Simulation summary

crystal, space group, case, method, result, measured
ordered CdS0.5Se0.5, No. 156, +0.5% (0001) biaxial strain, Stillinger-Weber (force field), strain-induced change in total energy 0.510 meV per atom; average in-plane stress (tensile positive) 0.618 GPa, -
CuAl2-type Ta2Ni, I4/mcm, -, PBEsol, calculated band gap 0.0 eV, "band gap 0 eV (C16, a metal, no gap)"